Calculated properties

## hexagonal Y3AuZn2Al3 in P-62m
MACE-MPA-0 (machine-learned potential) results
formation energy from the elements: -0.6 eV per atom

## orthorhombic Ba7SrPb2Te10 in Amm2
HSE06 results
formation energy from the elements: -1.7 eV per atom

## monoclinic In5Ga3TeSe7 in Pm
optPBE-vdW results
formation energy from the elements: -0.5 eV per atom

## hexagonal SnAsSe3 in P6_3mc, 2D form, 1 ML
MACE-MPA-0 (machine-learned potential) results
remark: doubtful: it includes the strain energy of another functional's geometry
formation energy from the elements: -0.2 eV per atom

## Cs3Rb2CuBi2 in R-3m
WC results
remark: doubtful: it includes the strain energy of another functional's geometry
formation energy from the elements: -0.3 eV per atom

## monoclinic FeCoNi2 in Pm
r²SCAN+rVV10 results
remark: doubtful: it includes the strain energy of another functional's geometry
formation energy from the elements: -0.1 eV per atom

## monoclinic TaW3SSe7 in Cm
r²SCAN+D3(BJ) results
formation energy from the elements: -0.7 eV per atom

## AgZnPS2O2 in C2
HSE06 results
formation energy from the elements: -1.1 eV per atom

## orthorhombic NiPt3Ag2Cu2Al8 in Fmm2
PBEsol results
formation energy from the elements: -0.4 eV per atom

## triclinic CuAg3Ge2S6 in P1
BEEF-vdW results
remark: doubtful: it includes the strain energy of another functional's geometry
formation energy from the elements: -0.3 eV per atom

## orthorhombic SnTe in Pnma, 2D form, 1 ML
HSE06 results
remark: doubtful: it includes the strain energy of another functional's geometry
formation energy from the elements: -0.2 eV per atom

## monoclinic Sn6AsP2Se6 in C2/m
r²SCAN+D3(BJ) results
formation energy from the elements: -0.3 eV per atom

## chalcopyrite CuInSe2 in I-42d
LDA results
formation energy from the elements: -0.4 eV per atom
measured: formation enthalpy -200 kJ/mol

## cubic MgScAu2 in Fm-3m
PBEsol results
formation energy from the elements: -0.8 eV per atom

## orthorhombic PdNi2B in Cmcm
AM05 results
remark: doubtful: it includes the strain energy of another functional's geometry
formation energy from the elements: -0.3 eV per atom

## monoclinic LaCuSTe in P2_1/c
PBEsol results
formation energy from the elements: -1.3 eV per atom

## cubic CaPtGe in P2_13
MS-PBEl results
remark: doubtful: it includes the strain energy of another functional's geometry
formation energy from the elements: -0.9 eV per atom

## monoclinic La2YScO6 in P2_1/c
r2SCAN results
formation energy from the elements: -3.8 eV per atom

## cubic Zr12Ag2ZnGa in Fm-3
BLYP results
remark: doubtful: it includes the strain energy of another functional's geometry
formation energy from the elements: -0.1 eV per atom

## trigonal Ru2Co5Ni3 in P3m1
PBEsol results
formation energy from the elements: 0.1 eV per atom

## La3Bi2Te in P-3m1
MACE-MPA-0 (machine-learned potential) results
formation energy from the elements: -1.3 eV per atom

## triclinic K2H4CdCr2O10 in P-1
revTPSS results
remark: doubtful: it includes the strain energy of another functional's geometry
formation energy from the elements: -1.4 eV per atom

## monoclinic TaCo2Te3 in P2_1/m
SOGGA results
remark: doubtful: it includes the strain energy of another functional's geometry
formation energy from the elements: -0.2 eV per atom

## monoclinic Cd4Zn3HgSe4Te4 in Cm
PBEsol results
formation energy from the elements: -0.4 eV per atom

## tetragonal Ga2TeSe4 in I4/m
r2SCAN results
formation energy from the elements: -0.5 eV per atom

## hexagonal W2Cr2CN3 in P-6m2
r2SCAN results
formation energy from the elements: -0.2 eV per atom

## monoclinic La2Ir2Al3 in C2/m
r2SCAN results
formation energy from the elements: -0.9 eV per atom

## tetragonal SrLa2Ag in P4mm
HSE06 results
remark: doubtful: it includes the strain energy of another functional's geometry
formation energy from the elements: -0.1 eV per atom

## tetragonal LaRu2Si2N in I4/mmm
HSE06 results
formation energy from the elements: -1.1 eV per atom

## trigonal Ga5Al3N7P in P3m1
HSE06 results
remark: doubtful: it includes the strain energy of another functional's geometry
formation energy from the elements: -0.7 eV per atom

## monoclinic Sb4As2TeSe3 in Cm
r²SCAN+D3(BJ) results
formation energy from the elements: -0.1 eV per atom

## KRbCd2F6 in Fm-3m
AM05 results
formation energy from the elements: -2.3 eV per atom